formula & symmetry & functional & remark & energy of mixing ΔE_mix (reference states: BaSiN2 and BaGeN2, both in space group I-42d) [meV/atom] \\
\hline
tetragonal Ba4 Ge3 N8 Si1 & P-4 & PBEsol+D3(BJ) & doubtful: it includes the strain energy of another functional's geometry & 9.875 \\
tetragonal Ba4 Ge1 N8 Si3 & P-4 & r2SCAN50 & doubtful: it includes the strain energy of another functional's geometry & 10.82 \\